Calculated properties

r²SCAN+rVV10 gives LiLuS2 [I41/amd] a formation energy from the elements of -2.10 eV/atom.
r²SCAN+U gives Mn2O3 [Pbcn] a magnetization M of 0.00 μB/atom.
HSE06 gives Al2V3Mo7O18 [P1] a calculated minimum direct band gap of 2.12 eV and a calculated density of 6.18 g/cm³.
HSE06 predicts that La2LuCl9 [P63/m] has a magnetization M of 0.00 μB/atom.
Slack's formula on r²SCAN+U's elastic constants predicts that NiO2 [R-3m] has a phonon thermal conductivity at T = 300 K (Slack model) of 2.7 W/m-K.
r²SCAN+U+rVV10 predicts that LiVCl3 [C2/m] has a volume of 19.7 Å³/atom.
HSEsol gives CuAlTe2 [Pmc21] a calculated bandgap energy of 1.72 eV. Experiment gives CuAlTe2 (I-42d) a band gap of 2.06 eV.
HSE06 predicts that YbZr2O5 [Cmcm] has a calculated minimum direct band gap of 1.65 eV.
r²SCAN+rVV10 predicts that Ba2Pt3 [P63/mmc] has a magnetization M of 0.00 μB/atom.
r²SCAN+rVV10 predicts that AcZn2GeSi [P4/nmm] has a formation energy from the elements of -0.45 eV/atom.
r2SCAN predicts that BaAgP7 [P-1] has a calculated density of 3.07 g/cm³, an energy relative to the most stable decomposition products of 67 meV/atom and a cohesive energy Ec of 3.53 eV/atom.
GW (G0W0 from r²SCAN) gives Cd2GeSe4 [I-4] a calculated bandgap energy of 2.17 eV.
r²SCAN+rVV10 predicts that Co3O4 [P2/m] has a formation energy from the elements of -1.24 eV/atom. Experimentally, Co3O4 (spinel, Fd-3m) has a formation enthalpy of -210 kcal/mol (298 K).
r2SCAN gives IrSbP [Pc] a formation energy from the elements of -0.55 eV/atom.
r2SCAN gives Ca2Sn [P63/mmc] a magnetization M of 0.00 μB/atom.
HSE06+D3 gives Na4BiO4Cl [C2/m] a formation energy from the elements of -1.54 eV/atom.